Computed values

Compound & Space group & System & Functional & Remark & Specific surface energy [J/m2] \\
\hline
LiMgCl$_2$Br & P2$_1$/m, monoclinic & (100) facet, 12.5 Å film & SG4 & - & 0.2 \\
Sr2AlBiO6 & I4/m & (100) surface, 5.6 Å film & r2SCAN+rVV10 & - & 1.3 \\
CuIn$_2$PSe$_2$ & I$\bar{4}$m2, tetragonal & (100) facet, 10.3 Å film & PBEsol & - & 0.6 \\
Zr$_2$Ta$_2$MoC$_5$ & Imm2, orthorhombic & (010) facet, 6.8 Å film & r2SCAN+rVV10 & - & 1.8 \\
BaNi$_2$Ga$_2$ & I4/mmm, tetragonal & (100) facet, 6.2 Å film & r2SCAN+rVV10 & - & 1.1 \\
SrIr$_2$Si$_2$ & I4/mmm, tetragonal & (100) facet, 12.3 Å film & BLYP & doubtful: it includes the strain energy of another functional's geometry & 1.2 \\
platinum(II,IV) oxide & Pm$\bar{3}$n, cubic & (111) facet, 6.4 Å film & HSE03 & doubtful: it includes the strain energy of another functional's geometry & 1.7 \\
Ta$_2$Ni$_3$Zn & P6$_3$/mmc, hexagonal & (10$\bar{1}$0) facet, 12.6 Å film & HSE06 & doubtful: it includes the strain energy of another functional's geometry & 2.6 \\
Au5Ag6Cu & Immm & (001) surface, 12.0 Å film & PET-OMat-S (machine-learned potential) & - & 0.8 \\
Pt$_3$Cu$_4$Al & R3m, rhombohedral & (11$\bar{2}$0) facet, 5.4 Å film & EAM (force field) & - & 1.9 \\
CdAl4Sb4S & R3m & (11-20) surface, 4.3 Å film & r2SCAN & - & 0.5 \\
BaMgAuZn & R3m & (11-20) surface, 9.4 Å film & HSE06 & doubtful: it includes the strain energy of another functional's geometry & 0.7 \\
Nb$_5$Ru$_3$ & P4/mmm, tetragonal & (110) facet, 11.2 Å film & r2SCAN+SOC & doubtful: it includes the strain energy of another functional's geometry & 2.3 \\
Ba$_4$SiGe & R$\bar{3}$m, rhombohedral & (10$\bar{1}$0) facet, 9.6 Å film & r2SCAN & - & 0.4 \\
PtAg$_2$ & P2/m, monoclinic & (100) facet, 13.9 Å film & PBEsol & - & 1.2 \\
cesium tribromide & R$\bar{3}$m, rhombohedral & (11$\bar{2}$0) facet, 9.6 Å film & PBEsol & - & 0.1 \\